Calculated properties

* NbNi<sub>2</sub>Si<sub>2</sub> (I4/mmm, No. 139), neutral antisite niobium on the nickel sublattice, 25-atom host supercell, chemical potentials taken from the elemental phases: r2SCAN+rVV10 E<sub>f</sub> 2.65 eV